Simulation summary

TiSe3 [P21/m, monoclinic], shear strain of +2.4% between the [010] and [100] directions by rVV10 => DOS within ~0.2 eV of E_F 0.192 states/eV per atom, E(ε) − E(0) 0.759 meV/atom, shear stress component 0.475 GPa
YMn2Zn [R3m, rhombohedral] by PBEsol+SOC => DOS within ~0.2 eV of E_F 0.823 states/eV per atom, largest local magnetic moment (spin contribution) 0.009 μB